Computed values

LDA gives the (100) surface plane of CaCo2NSi2 (space group I4/mmm) (7.4 Å film) (remark: doubtful: it includes the strain energy of another functional's geometry) a surface energy of 2.13 J/m².